| crystal | space group | theory | remark | result | expt. |
|---|---|---|---|---|---|
| rock-salt titanium mononitride | - | DFT-r2SCAN | - | bulk modulus 297 GPa | bulk modulus = 318 GPa (rock-salt) |
| Zn$_{0.625}$Mg$_{0.375}$S$_{0.9375}$Te$_{0.0625}$/Ga$_{0.125}$Al$_{0.875}$As heterojunction, coherently strained to (110)-oriented Ge | - | HSE06 + SOC | this method failed a lab check: barrier for electrons | electron barrier from the first layer into the second 0.206 eV | - |
| ZrMo$_{2}$O$_{8}$(001) grown on GaAs(110) | - | r2SCAN+rVV10 | - | work of separation 0.519 J/m²; shortest distance across 1.99 Å; interface dipole 0.0560 eV | - |
| monolayer GeS on Nb(110) | - | r2SCAN+rVV10 with HSE06 band edges | the sheet didn't stay whole; this method failed a lab check: a barrier's change between two contacts, against spectra | electron barrier 1.09 eV; hole barrier 1.31 eV | - |
| Mg(10-11) grown on CaPtO$_{3}$(011) | - | r2SCAN+rVV10 | this method failed a lab check: work of separation | work of separation 3.50 J/m² | - |
| CdTe(110)–Os interface | - | r2SCAN with HSE06 band edges | this method failed a lab check: a barrier's change between two contacts on one III–V crystal; this method failed a lab check: a barrier's change between two nitrides or other such compounds on Si or Ge | electron barrier 0.0282 eV; hole barrier 1.21 eV | - |
| Pb(100) on top of Sb$_{2}$AsS$_{2}$(20-1) | - | r2SCAN+rVV10 with HSE06 band edges | this method failed a lab check: a barrier's change between two metals on one substrate | electron barrier 0.270 eV; hole barrier 0.336 eV | - |
| ZrGe(010) grown on Bi$_{2}$Se$_{3}$(0001) | - | r2SCAN+rVV10 | this method failed a lab check: work of separation | work of separation 1.16 J/m² | - |
| η-Hf$_{3}$N$_{2}$ | - | DFT-r2SCAN | - | energy given off on taking up solid Mg 0.00 eV per Mg atom; mass that the first step takes up as Mg 0.0 % | - |
| hexagonal Hf$_{3}$GaC$_{2}$ | P6$_{3}$/mmc | DFT-r2SCAN | - | calculated band gap 0.00 eV | - |
| La$_{2}$Hf$_{2}$O$_{7}$(110) covered by ScNiSb(110) | - | r2SCAN+rVV10 with HSE06 band edges | - | valence offset (film less substrate) 3.94 eV; conduction offset (film less substrate) -1.61 eV | - |
| P63/mmc Er(10-11) on P-4m2 CdZnTe2(112) [zincblende (110)] | - | r2SCAN+rVV10 | - | shortest distance across 2.96 Å; interface dipole -0.937 eV | - |
| I-42m Cu2CdSiTe4(001) on Fd-3m Si(100) | - | r2SCAN+rVV10 | - | shortest distance across 2.29 Å; interface dipole 0.0504 eV | - |
| GaAs(110) covered by K$_{3}$P(10-10) | - | r2SCAN+rVV10 with HSE06 band edges | - | valence offset (film less substrate) 0.177 eV; conduction offset (film less substrate) -0.256 eV | - |
| Bi$_{2}$O$_{2}$Se(103) covered by Na$_{2}$O(110), coincidence cell 2 | - | r2SCAN+rVV10 with HSE06 band edges | - | valence offset (film less substrate) -1.14 eV; conduction offset (film less substrate) 1.51 eV | - |
| TaB$_{2}$(0001) grown on SnO(001) | - | r2SCAN+rVV10 | - | shortest distance across 2.72 Å; interface dipole 0.841 eV | - |